Within r²SCAN, Pb5Ge2Si3 [R3m, rhombohedral] (on the lattice of Sn5Ge2Si3) (remark: doubtful) is found to have a density of states within about 0.2 eV of the Fermi energy of 0.280 states/eV per atom.
Within HSE, InGa3NAs3 [Pm, monoclinic] (+3% biaxial strain in the (010) plane, other dimensions held) is found to have a density of states within about 0.2 eV of the Fermi energy of 0.022 states/eV per atom, an E_strain of 22.58 meV atom⁻¹ and an average in-plane stress (tensile positive) of 5.444 GPa.
TiNbVW [F-43m, cubic] was studied in OFR2, where its density of states within about 0.2 eV of the Fermi energy equals 1.666 states/eV per atom and its average electron speed at the Fermi level equals 3.762 10⁵ m/s.
Sn5Ge4Si [Imm2, orthorhombic] (+2.25% shear strain between [001] and [100]) was studied in GGA-PBEsol, where its density of states within about 0.2 eV of the Fermi energy equals 0.097 states/eV per atom, its E_strain equals 1.576 meV atom⁻¹ and its shear stress component equals 0.793 GPa.